First-principles data

formula  space group  system  theory  remark  result
Zr₂CrIr₂CuAl₂  No. 115  neutral Cr on the Cu site, 32-atom supercell  GGA-PBEsol  -  D(E) averaged from about 0.4 eV below to about 0.4 eV above E_F 0.545 states/eV per atom; spin polarization near the Fermi level -48.99 %; net spin magnetization integrated over the cell 10.54 μB; highest spin moment of any atom 3.027 μB
Fr₂TaCl₆  No. 225  S replacing Cl, site fraction 1/24  HSE  doubtful: the cells may be in different spin or electronic states, so their differences needn't come from the stated change  substitution energy E_sub -0.4 eV